Simulation summary

Crystal	Space group	Theory	Calculated VBM–CBM gap [eV]
monoclinic BaCaY₂O₈	Cm	DFT (LDA)	0.00